Calculated properties

Compound  Symmetry  System  Theory  Density of states within about 0.2 eV of the Fermi energy [states/eV per atom]
SnSiGe2  R3m, rhombohedral  +1.6% [0001] uniaxial strain  DFT-PBE  0.069